Computed values

[DFT-HSE06] (110)-oriented zincblende aluminum phosphide surface, 3.9 Å film: calculated band gap = 3.05 eV; vs lab value: bulk AlP (F-43m): band gap 2.45 eV (300 K)